Calculated properties

[r2SCAN+rVV10 on rescaled PBEsol geometries] hexagonal cobalt metal (P63/mmc), step running along the [0001] direction on the (10-10) facet, monolayer-high step on the unreconstructed (2-1-10) vicinal surface, 3.7 Å wide terraces with closely spaced top two planes, edge termination second lowest in PBEsol energy, with 5-fold coordinated Co as its least coordinated atom (remark: this method missed its lab check; a single point with large forces left, so relaxing it would change the energy): step formation energy E_step per unit cell along the step = 1046 meV, formation energy per unit length of step edge = 261.2 meV/Å